{"compound": "zero-bias MIM junction of FE Hf0.5Zr0.5O2(001) (Pca2_1) with Ag(111) on both sides", "system": "8 cation planes thick, ordered alloy, fcc Ag strained to fit the film, abrupt single-domain model, polarization counted from cubic fluorite, polarized from bottom to top, with one O moved from the film's outermost layer into the electrode at the bottom interface, one per 79 Å², neutral cell, planes counted from the interface that the polarization points away from", "method": "r²SCAN+rVV10", "remark": "not checked against measurements", "defect-induced band shift relative to the Fermi level in cation plane 7 [eV]": 0.01, "defect-induced band shift relative to the Fermi level in cation plane 8 [eV]": -0.01}
{"compound": "wurtzite-type Al0.67Sc0.33N(0001) capacitor with Ti-terminated TiN(111) electrodes at zero bias", "system": "8 cation planes thick, ordered alloy with zigzag chains of the rarer cation, rock-salt TiN strained to fit the film, abrupt single-domain model, polarized from bottom to top, with one N moved from the film's outermost layer into the electrode at the bottom interface, one per 55 Å², neutral cell, planes counted from the interface that the polarization points away from", "method": "r²SCAN+rVV10", "remark": "not checked against measurements; the electrode is strained by up to 5.6%", "defect-induced band shift relative to the Fermi level in cation plane 7 [eV]": -0.02, "defect-induced band shift relative to the Fermi level in cation plane 8 [eV]": 0.01}
{"compound": "short-circuited TiN(111)/Hf0.5Zr0.5O2(001)/TiN(111) capacitor with a polar Pca2_1 film and Ti-terminated electrodes", "system": "8 cation planes thick, ordered alloy, rock-salt TiN strained to fit the film, abrupt single-domain model, polarization counted from cubic fluorite, polarized from bottom to top, with one added O atom between cation planes 3 and 4 from the bottom, one per 79 Å², neutral cell, planes counted from the interface that the polarization points away from", "method": "r²SCAN+rVV10", "remark": "not checked against measurements; the film became distorted at an interface", "defect-induced band shift relative to the Fermi level in cation plane 7 [eV]": 0.22, "defect-induced band shift relative to the Fermi level in cation plane 8 [eV]": 0.06}